compound	system	method	remark	shortest distance from N to F [Å]	mean change in the bond vectors far from the dopants [Å]
a free-standing (001) film of 6 cation layers cut from monoclinic (P21/c) Hf0.5Zr0.5O2	Hf and Zr in alternate planes, 2×1 cell, bare, doped with 1 N for O and 1 F for O per 53 Å² cell, dopants in the outermost cation layer at the face with the lower vacuum level before doping	r²SCAN+rVV10	not checked against measurements	4.73	0.01